[rVV10] Sn2TiS3Se3 in No. 156: heat of formation = -0.65 eV per atom
[HSE06 hybrid DFT] ScBiO4 in No. 13: heat of formation = -1.98 eV per atom
[r2SCAN meta-GGA] Ge4S3Te in No. 160: heat of formation = 0.01 eV per atom
[vdW-DF3-opt1] Mg2ScCu in No. 216: heat of formation = -0.08 eV per atom
[rVV10] AgLaPt in P4/nmm: heat of formation = -0.83 eV per atom
[PET-OMAD-S (machine-learned potential)] Lu2S2Te in No. 71: heat of formation = -1.64 eV per atom
[WC] Mg4ZnSSeTe3 in No. 8: heat of formation = -0.88 eV per atom
[HSE06 hybrid DFT] MgAl2HfO6 in R3 (remark: doubtful: it includes the strain energy of another functional's geometry): heat of formation = -3.16 eV per atom
[DFT (PBEsol)] PdAu3N in No. 221: heat of formation = 0.61 eV per atom
[r2SCAN meta-GGA] LaAuZn2Sn in No. 44: heat of formation = -0.57 eV per atom
[DFT (PBEsol)] Fr2NaGaClF5 in No. 107: heat of formation = -2.54 eV per atom
[DFT-LDA] LiVOsSi in No. 216: heat of formation = -0.47 eV per atom
[HSE06 hybrid DFT] Ta2MoRh in No. 123: heat of formation = -0.45 eV per atom
[PET-MAD-S 1.6 (machine-learned potential)] CuPt4Al5 in No. 83 (remark: doubtful: it relaxed to a cell whose proportions differ from the given one's by over 8%): heat of formation = -0.86 eV per atom
[WC] LaY4Ta2O12 in No. 8 (remark: doubtful: it includes the strain energy of another functional's geometry): heat of formation = -3.48 eV per atom
[optB88-vdW] BaPtSi3 in No. 107: heat of formation = -0.55 eV per atom